Calculated properties

The (100) surface of Ni2MnGa (space group I4/mmm) (7.5 Å film) was studied in DFT (LDA) (remark: doubtful: it includes the strain energy of another functional's geometry), where its surface energy equals 2.33 J/m².
The (11-20) surface of Ga4AlN2P3 (space group R3m) (3.6 Å film) was studied in r²SCAN+SOC (remark: doubtful: it includes the strain energy of another functional's geometry), where its surface energy equals 0.45 J/m².
Within SCAN+rVV10, the Cd4HgS3Te2 (010) surface (space group #8) (film thickness 6.5 Å) (remark: doubtful: it includes the strain energy of another functional's geometry) is found to have a surface energy of 0.42 J/m².
Within DFT-PBEsol, the (110) surface of NbMnFeAl (space group F-43m) (10.4 Å film) is found to have a surface energy of 2.56 J/m².